First-principles data

| crystal | symmetry | method | nearest neighbours (Cu–Cu) [Å] | nearest neighbours (Cu–Ag) [Å] |
|---|---|---|---|---|
| Ag4Cu3 | I4/mmm, #139 | DFT (r2SCAN) | 2.46 | 2.69 |